Compound & Case & Functional & Remark & Isotropic hyperfine parameter a for In-115 [MHz] & ¹¹⁵In hyperfine interaction along the principal axis of weakest coupling [MHz] & Second-strongest principal hyperfine coupling to the indium-115 nucleus [MHz] & ¹¹⁵In hyperfine coupling tensor principal component (largest in magnitude) [MHz] \\
\hline
a-InGaZnO$_4$ at a low density of 5.24 g/cm³ & In atom (neighbours O at 2.06, 2.11, 2.12, 2.13 and 2.13 Å; nearest metal In at 3.19 Å; 3.07 Å from the defect) at interstitial H (charge 0; as H on metal; nearest metals Zn at 1.7 Å, In at 2.2 Å, Zn at 2.5 Å, Ga at 2.8 Å and In at 3.1 Å) & HSE06 on r2SCAN geometries & a learned potential made the glass; the structure isn't a minimum in HSE06; this method's Ga and In couplings were 30 to 70% too small in two measured radicals; the isotropic part lacks core polarization; this form is never the stable one in HSE06 & -36.7 & -36.1 & -36.8 & -37.1 \\